Simulation summary

compound  symmetry  method  calculated E_g^dir (with SOC) [eV]  experiment
RbAuBr3  C2/m, #12  r2SCAN+rVV10  0.47  -
tetragonal Ruddlesden-Popper Sr3Hf2O7  -  r2SCAN  4.34  -
BaTh(PO4)2  C2/c, #15  r2SCAN  5.73  -
Zn2SnSiAs4  I-42m  r2SCAN  0.31  -
La2GeI2  R-3m  r2SCAN+rVV10  0.58  -
Janus SnSeS  P3m1, #156  r2SCAN+rVV10  1.70  -
wurtz-stannite Ag2CdSnS4  -  r2SCAN+rVV10  0.71  -
ZnGaAlTe4  I-4, #82  r2SCAN+rVV10  1.78  -
MgTa2N4  Cmcm, #63  r2SCAN  1.25  -
Bi3AlO6  Cmc2_1, #36  r2SCAN  2.61  -
AgAlTe2  Pmn2_1, #31  r2SCAN+rVV10  0.42  AgAlTe2 (chalcopyrite, I-42d): band gap = 2.27 eV (300 K)
BaIr4S8  C2/m  r2SCAN  1.11  -